Calculated properties

DFT-r2SCAN gives LaYMo2C3 in Cm, No. 8 a volume of 15.9 Å³ per atom.

DFT-r2SCAN gives Na2GaAs2 in C2/m a states at the Fermi level per eV per atom of its element (Ga 4s) of 0.097, a states at the Fermi level per eV per atom of its element (Ga 4p) of 0.093, a states at the Fermi level per eV per atom of its element (As 4s) of 0.017 and a states at the Fermi level per eV per atom of its element (As 4p) of 0.27.

r2SCAN+rVV10 predicts that Ba2AuSb3 in Fmmm, No. 69 has an electrons per atom (filled shells, Sb 5p) of 4.0 and a band centre from the Fermi level (filled shells, Sb 5p) of -2.58 eV.

DFT-r2SCAN predicts that Sr2NiPdP2 in P-6m2, No. 187 has a hydrostatic bulk modulus of 79.8 GPa.

r2SCAN+rVV10 predicts that In5Ga2Bi5 in C2/m, No. 12 has a resistivity times mean free path along worst axis of 31.3 ×10⁻¹⁶ Ω m².

DFT-r2SCAN predicts that Sc3CrAl3Si2 in P-62m, No. 189 has a plasma frequency of 2.14 eV, a rms Fermi velocity of 3.16 ×10⁵ m/s, a resistivity times mean free path of 35.9 ×10⁻¹⁶ Ω m², a lowest plasma frequency of 1.28 eV, a highest plasma frequency of 3.23 eV and a resistivity times mean free path along best axis of 16.5 ×10⁻¹⁶ Ω m².

r2SCAN+U gives Tl3MgNi2F9 in P-3m1 a volume of 13.6 Å³ per atom.

DFT-r2SCAN predicts that Fr2KAl3F12 in R-3m has an electron density of states mass of 0.46 m_e, an effective density of conduction states at 300 K of 7.7e+18 per cm³, a distance to the next conduction band of 2.35 eV, a hole mass of 15 m_e, a hole density of states mass of 20 m_e and an effective density of valence states at 300 K of 2.3e+21 per cm³.